Calculated properties

When Mn on the Ga site in β-gallium(III) oxide (gallium site having 6 oxygen neighbours, mean distance 2.00 Å, excess of spin-up over spin-down worth 3 μB at charge +1 and 4 μB at charge 0) is calculated with r²SCAN (remark: the host also self-traps holes; such barriers missed their lab check, and real ones can be far lower), the classical hole-capture energy barrier from the crossing of the configuration-coordinate curves, initial charge 0 is 0.14 eV and the Marcus-theory energy barrier to hole capture, initial charge 0 is 0.10 eV. We ran RPBE on Co on the Si site in titanium disilicide (Fddd) (axes labelled so that c > b > a) (remark: not checked against measurements; it's magnetic in only some functionals) and found that its ΔE_f relative to the most stable Co site (Ti-rich limit set by E_f = 0 for a native defect) is 0.00 eV, its ΔE_f relative to the most stable Co site (Si-rich limit set by E_f = 0 for a native defect) is 3.91 eV and its relative formation energy of Co (most stable site = 0) at chemical potentials midway between the two limits is 1.39 eV. We ran r2SCAN+rVV10 on a 2-atom Ru cluster on Ru(0001), with a quarter layer of O in hcp hollows (2×2) (lowest form found, including any reaction with the surface) (remark: this method missed its lab check; it reacts with the surface, and a lower structure may well be missing; the slab's magnetism may be an artefact) and found that its cluster binding energy per atom vs. separated adatoms on the surface (positive = bound) is 0.86 eV, its E_f/atom, referenced to the bulk metal is 1.55 eV and its average binding energy per atom of the supported cluster, free-atom reference (positive = bound) is 5.12 eV. We ran r²SCAN on a Ga atom (neighbours O at 1.80, 1.81 and 1.88 Å; H at 1.61 Å; nearest metal Ga at 3.01 Å; 1.61 Å from the defect) at an O vacancy holding one H (charge +1; as H on metal; the missing O was bonded to 2 In and 1 Ga; nearest metals Ga at 1.8 Å, In at 2.0 Å, In at 2.4 Å, Zn at 3.2 Å and Zn at 3.3 Å) in a-InGaZnO4 model prepared by cooling at 3 K/ps (remark: not checked against measurements; a learned potential made the glass; without the cell's charged background, about 0.2 eV higher per unit of positive charge; with the core hole its sign may differ) and found that its initial-state Ga 1s core-level shift (CLS) from the mean Ga binding energy in the defect-free film is 0.64 eV and its initial-state Ga 1s core-level shift (CLS) from the same atom's binding energy in the pristine structure is 0.67 eV. We ran HSE06 (relaxed in HSE06) on N on O's site in amorphous In-Zn oxide (In:Zn = 1:3) (at an O site originally bonded to Zn at 1.92 Å, Zn at 1.96 Å, Zn at 1.99 Å, Zn at 2.02 Å, Fermi level at the conduction band minimum, against ½N2 and ½O2) (remark: a learned potential made the glass; not checked against measurements, and a related check on crystals missed; one site in one model) and found that its formation energy in charge state +1 is 4.80 eV, its formation energy in charge state 0 is 4.70 eV and its formation energy in charge state -1 is 4.38 eV. We ran HSE06-D3(BJ)//r2SCAN+rVV10 on the reaction Ru(chd)(CO)2* + H2 → Ru(chd)(CO)(H2)* + CO (with the co-reactant's H-H bond parted) on amorphous Si3N4 with 4.3 NH2 and 4.3 NH per nm², carrying the product of Ru(chd)(CO)3 → Ru(chd)(CO)2* + CO (1.16 nm² supercell) (remark: not checked against measurements; its edge-sharing tetrahedra may be unusually reactive; one patch of a glass that a learned potential made; the slab has a lower form) and found that its energy of the adsorbed products relative to the separated reactants is 1.08 eV, its ΔE_rxn (separated reactants → separated products) is 1.40 eV and its by-product desorption energy is 0.32 eV. When the gas-phase dissociative electron attachment e⁻ + ZnEt(SMe) → Zn(SMe) + C2H5⁻ is calculated with ωB97M-V//ωB97X-D3(BJ) (remark: not checked against measurements), the thermochemical threshold E_th(0 K) is 3.08 eV. We ran RPBE//rev-vdW-DF2 on the reaction NH2N* → NH2* + N* on Mo(111) and found that its activation barrier relative to the adsorbed reactant is 0.24 eV. We ran ωB97M-V//PBE0-D3(BJ) on the gas-phase reaction AlBr3 + H2S → AlBr2(SH) + HBr (remark: not checked against measurements) and found that its ΔH_298K for the reaction is 40.5 kJ mol⁻¹, its ΔG (298 K, 1 bar) is 38 kJ mol⁻¹, its ΔG (500 K, 1 bar) is 36 kJ mol⁻¹ and its ΔG (700 K, 1 bar) is 34 kJ mol⁻¹. When monolayer SnS in the SnS-type structure (-2% in-plane biaxial strain, relaxed starting from a polar phase) is calculated with LDA (remark: not checked against measurements; it has no polar well), the unit-cell length along the armchair direction is 3.947 Å, the zigzag lattice constant is 3.921 Å, the thickness measured from the bottom atomic plane to the top atomic plane is 3.06 Å, the polar cation displacement along the armchair direction is -0.001 Å, the σ_armchair (2D, tension positive) is -0.60 N/m and the σ_2D along the zigzag direction (tensile > 0) is -0.77 N/m. We ran transition-state theory on r2SCAN+rVV10 on the etch step (*Si)SiF3 → *SiF + SiF2(g) (SiF2 leaving) on (111) surface of silicon with one H atop every top-layer Si atom (1.15 nm² surface cell) (remark: this method missed its lab check on barriers; the products lie above the transition state) and found that its decimal logarithm of the rate constant for surmounting the barrier (s⁻¹) at T = 25 °C is -24.4, its decimal logarithm of the rate constant for surmounting the barrier (s⁻¹) at T = 250 °C is -8.2 and its decimal logarithm of the rate constant for surmounting the barrier (s⁻¹) at T = 600 °C is 0.4. When the polar Pca2₁ phase of Hf0.5Zr0.5O2 with 3.12 cat.% Mg and compensating vacancies on 1.56% of O sites (ε_biax = +2%, (001) film, one Zr16Hf15MgO63 SQS, monodomain, axes: 1 long, 3 along P (P = 0 in fluorite)) is calculated with r²SCAN (remark: not checked against measurements), the piezoelectric stress coefficient e33 is -1.94 C m⁻², the piezoelectric stress coefficient e31 is -3.29 C m⁻², the piezoelectric stress coefficient e32 is -2.01 C m⁻², the piezoelectric stress coefficient e15 is -0.61 C m⁻² and the piezoelectric stress coefficient e24 is 0.44 C m⁻². When an O atom (neighbours Ga at 1.89 Å (which has 3 O), Ga at 1.96 Å (4 O), Ga at 2.06 Å (4 O), Zn at 2.19 Å (5 O); 5.29 Å from the defect) at an O vacancy holding one H (charge 0; as H on metal; the missing O was bonded to 2 Ga and 2 Zn; nearest metals Zn at 1.8 Å, Ga at 1.9 Å, Zn at 2.2 Å, Ga at 2.3 Å and Ga at 3.2 Å) in amorphous Ga-Zn-O with Ga:Zn = 5:1 is calculated with r²SCAN (remark: not checked against measurements; a learned potential made the glass; this form is never the stable one in HSE06), the one-third of the trace of the ¹⁷O hyperfine tensor is -51.3 MHz, the smallest-magnitude ¹⁷O A-tensor principal component is -37.8 MHz, the principal ¹⁷O hyperfine coupling constant of intermediate magnitude is -38.1 MHz and the largest-magnitude principal value of the ¹⁷O hyperfine tensor is -77.9 MHz. When an O atom (in Cl3H2Hf2O3; bonded to H and 2 Hf) of the adsorbed product of the step Hf-O-H* + HfCl4 → Hf-O-HfCl3* + HCl (earlier: HfCl4 binds at O-H and loses Cl as HCl, then H2O replaces the grafted group's Cl with OH, releasing HCl (three times)) on α-cristobalite SiO2(101) with 4.9 single silanols per nm² (coverage 0.61 per nm²) is calculated with r2SCAN+rVV10 (remark: the product may have lower forms), the oxygen–hydrogen bond length is 0.96 Å, the min. O-Hf bond distance is 2.08 Å, the longest O–Hf bond length is 2.19 Å and the height above the topmost non-hydrogen atom of the adsorbate-free surface is 2.4 Å. When a Pca2_1 HfO2 (100) slab in vacuum (8 cation layers) (c as the polar axis, lateral cell dimensions optimized, areas of the unrelaxed slab, no adsorbates) is calculated with r2SCAN+rVV10 (remark: this method missed its lab check), the cation layer 1–2 spacing change vs. bulk (layer 1 at surface, avg. of both sides) is -1.3 %, the cation layer 2–3 spacing change vs. bulk (layer 1 at surface, avg. of both sides) is 2.2 %, the cation layer 3–4 spacing change vs. bulk (layer 1 at surface, avg. of both sides) is -0.8 % and the cation layer 4–5 spacing change vs. bulk (layer 1 at surface, avg. of both sides) is 1.3 %. We ran r2SCAN+rVV10 on a loss peak (mostly the Si-H stretch of SiH bonded to three C) in the infrared difference spectrum (after less before, reacting groups only, field normal to the surface, 20 cm-1 line width) of the step Si-H* + SiMe3(NMe2) → Si-SiMe3* + HNMe2 on 4H-SiC(0001) with each surface Si atom singly terminated by hydrogen (cell area 1.0 nm²) (remark: not checked against measurements; the product may have lower forms) and found that its IR intensity loss per cell (equivalent single line of the same peak height) is 66 km/mol.